monoclinic Mn₂Au₅ intermetallic (space group C2/m), (001) slab, terminated by half a plane of Au, with Au, Mn, Au, Au and Mn beneath by r2SCAN meta-GGA => scalar surface stress ½ Tr f (positive if tensile) 1.9 N/m
Zr2Cu (space group I4/mmm), (110) surface, ending in Zr2Cu over Zr2Cu by r2SCAN meta-GGA => scalar surface stress ½ Tr f (positive if tensile) 1.7 N/m
Th2Ge (space group I4/mcm), (101) surface, ending in Th over Ge by r2SCAN meta-GGA => scalar surface stress ½ Tr f (positive if tensile) 1.8 N/m
rhombohedral La₂MgRuO₆ (lanthanum magnesium ruthenium oxide) (space group R3̄), (101̄4) slab, terminated by 2 O, with La₂MgRuO₂ beneath by r2SCAN meta-GGA => scalar surface stress ½ Tr f (positive if tensile) 0.4 N/m
(111)-oriented antifluorite Rb₂S surface (space group Fm3̄m), Rb-terminated, with S beneath by r²SCAN+rVV10 => scalar surface stress ½ Tr f (positive if tensile) 0.5 N/m
orthorhombic La₈Nb₇O₂₂ (lanthanum niobium oxide) (space group Ccc2), (010) slab, terminated by half a plane of NbO₂, with La₂O₂ beneath by r2SCAN meta-GGA => scalar surface stress ½ Tr f (positive if tensile) 0.7 N/m
tetragonal Rh₂MoO₆ (rhodium molybdenum oxide) (space group P4₂/mnm), (001) slab, terminated by half a plane of MoO₂, with 2 O beneath by r2SCAN meta-GGA => scalar surface stress ½ Tr f (positive if tensile) -1.8 N/m
L12 Pt3Sn (space group Pm-3m), (110) surface, ending in half a plane of PtSn over 2 Pt by r2SCAN meta-GGA => scalar surface stress ½ Tr f (positive if tensile) 2.4 N/m